| Crystal | Symmetry | System | Theory | Remark | Result |
|---|---|---|---|---|---|
| interstitial oxygen near the interface between amorphous ZrO₂ and the underlying amorphous Al₂O₃ | - | a-ZrO₂, 4.3 Å from interface 1, bonding 1 O + 2 Zr (charge +2) / 3 Zr (charge -2) | HSE06 | one site in one model; its depth differs with its charge; this method missed its lab check | 0/-2 CTL referenced to the VBM of amorphous ZrO₂ 2.08 eV; depth of the (0/-2) defect level below the conduction band edge of amorphous ZrO₂ 2.98 eV; 0/-2 CTL referenced to the VBM of amorphous Al₂O₃ 2.11 eV; depth of the (0/-2) defect level below the conduction band edge of amorphous Al₂O₃ 3.33 eV |
| CO/monoclinic ZrO₂(001) adsorption system, bare surface | - | molecular adsorption, coverage 0.93 nm⁻² | r2SCAN+rVV10 | the surface is metastable, as it has a lower form; a bond of the surface opens | substrate deformation energy E_def,sub 1.75 eV; adsorbate deformation energy 0.89 eV; interaction energy of adsorbate and substrate frozen in their adsorbed geometries -4.01 eV; E_c^nl contribution to E_ads -0.19 eV; zero-point energy change upon adsorption (ΔZPE) 0.11 eV; highest-frequency harmonic mode of the adsorbate 1455 cm^-1 |
| splitting of AlH(CH₃)₂* into AlH(CH₃)* and CH₃* on the aluminum-terminated (001) face of theta-CuAl₂ after preadsorption of 9.6 chlorine atoms per square nanometer | - | A = 1.46 nm² | harmonic transition-state theory on optB88-vdW//rev-vdW-DF2 | the same calculation in rev-vdW-DF2 missed its lab check on clean surfaces' barriers; the layer has a lower arrangement that the search missed; the barrier may be too high, as the path starts above the reactants' lowest state; the surface itself rearranges; the layer rearranges into a higher form than its reference, and a lower one may exist; may include a further rebuilding of the surface; any barrier to entering the layer is left out | log10 of the reactive sticking probability at 300 °C, assuming no blocking by the layer -6.3 |
| dimolybdenum nitride | I4₁/amd | migration of the Ge interstitial | r2SCAN | - | QTAIM (Bader) net atomic charge of Ge at the saddle point -0.34 e; magnetic moment of Ge at the transition state 0 μB; defect relaxation volume in the saddle-point configuration 22.1 Å³; nearest germanium-molybdenum distance at the transition state 2.23 Å; nearest germanium-nitrogen distance at the transition state 2.78 Å |
| Ruddlesden-Popper Ba4Ti3O10 | - | (001) film at +2% biaxial strain, space group Fmm2, the ideal Ruddlesden-Popper cell's axes a ≤ b | r2SCAN+rVV10 | this method missed its lab check; r2SCAN+rVV10 missed a lab check of how strain shifts anatase's soft mode | a-axis soft-mode frequency 156 cm^-1; soft-mode frequency along the b axis 156 cm^-1; soft-mode wavenumber along c 179 cm^-1; soft-mode fraction of the ionic dielectric constant along a 0.26; proportion of the ionic dielectric response along b arising from the soft phonon 0.26; proportion of the ionic dielectric response along c arising from the soft phonon 0.22 |
| reaction Ru(tmm)(CO)3* → Ru(CO)3* + tmm* on Al-terminated RuAl(100) precovered with 16.1 H per nm² | - | 1.61 nm² cell, tmm: trimethylenemethane | optB88-vdW//rev-vdW-DF2 | the same calculation in rev-vdW-DF2 missed its lab check on clean surfaces' barriers; DFT didn't follow the whole path; the top lies below the separated reactants or products | E_TS − E_IS, with the adsorbed reactant as initial state -0.12 eV; TS energy vs. gas-phase reactant -2.30 eV |
| Ti₂AlC | P6₃/mmc | vacancy-mediated migration of Pt, Al-site substitutional–vacancy pair, vacancy also on the Al site | r2SCAN | - | QTAIM charge of Pt in the ground-state configuration -2.38 e; magnetic moment of Pt in the lowest-energy state 0 μB; ΔV_rel (ground state) -3.3 Å³; d_min(Pt-Ti) in the lowest-energy configuration 2.81 Å; d_min(Pt-Al) in the lowest-energy configuration 2.86 Å |
| a-InGaZnO₄ (6.9 OH/nm²) | - | band of the C-C stretch of CH3 bonded to C (mixed with the rock of CH3 bonded to C; the lower in wavenumber of 2 such; 2 modes per cell) at the reacting site after the step O-H* + Si(OEt)4 → O-Si(OEt)3* + EtOH, simulation cell of 1.2 nm² | rev-vdW-DF2 | such values missed their lab check in r2SCAN+rVV10; one small patch, and a learned potential made the glass; the product may have lower forms | intensity-weighted band center in the harmonic approximation 921 cm^-1 |
| α-AlF₃(11-20) slab | - | reaction Al(NMe2)2* + F* → Al vacancy + AlF(NMe2)2(g) at a top Al atom (originally bonded to 5 F), cell area 1.39 nm² | rev-vdW-DF2//r2SCAN+rVV10 | not checked against measurements; a state may be metastable | ΔE_des of the etch product 3.86 eV |
| dissociation of adsorbed SiH₃CH₃ into adsorbed CH₃ and SiH₃ on the Ni/Si-terminated NiSi(111) surface bearing 1.9 cyclopentadienyl (Cp) per nm² | - | A = 1.54 nm² | r2SCAN+rVV10//rev-vdW-DF2 | not checked against measurements; an adsorbed state may be short-lived | reaction energy with each species adsorbed separately -1.38 eV |
| tetragonal (P42/nmc) ZrO2 with Sn on 6.25% of the cation sites | - | clamped to the polar phase's (001) plane at -2% biaxial strain, in its own lowest orientation, one quasi-random Zr30Sn2O64 cell | LDA | the same calculation in r2SCAN+rVV10 missed its lab check | mean static dielectric constant at fixed strain 47.4; static dielectric constant ε_33 along the film normal (fixed strain, 4-fold axis along the normal) 28.5; ε_min^S (static, smallest principal value) 27.3; middle principal static relative permittivity at fixed strain 55.3; largest principal low-frequency dielectric constant, clamped (fixed strain) 59.5 |
| dangling bond of N3≡Si• type near the Si₃N₄ interface with both polar faces of Al₀.₂₅Ga₀.₇₅N | - | 5.1 Å into the amorphous Si3N4 from interface 2, the N face, (000-1), of Al0.25Ga0.75N against Si3N4, total charge 0, reaction: Si-H → bare Si + H on a nearby anion | r2SCAN + transition-state theory with a kT/h prefactor | one path at one site in one model; not checked against measurements | log10(k_f/s⁻¹) with zero-point energy correction at 125 °C -12.6; log10(k_f/s⁻¹) with zero-point energy correction at 400 °C -1.9; log10 k_r (s⁻¹, ZPE-corrected, T = 125 °C) 7.0; log10 k_r (s⁻¹, ZPE-corrected, T = 400 °C) 9.6 |